Calculated properties

DFT-PBE gives the (010) facet of orthorhombic TiW4 (Fmmm, orthorhombic) (film thickness 4.5 Å) a near-Fermi-level density of states (DOS, window half-width ≈ 0.2 eV) of 1.530 states/eV per atom.